Computed values

compound	space group	functional	formation energy [eV/atom]
CoPt2	I4/mmm	r²SCAN	-0.15
N6S5	C2/c	r²SCAN	0.68
AgBiI4	Imma	optB86b-vdW	-0.34
Sr4CoIr3O12	P-1	r²SCAN	-1.88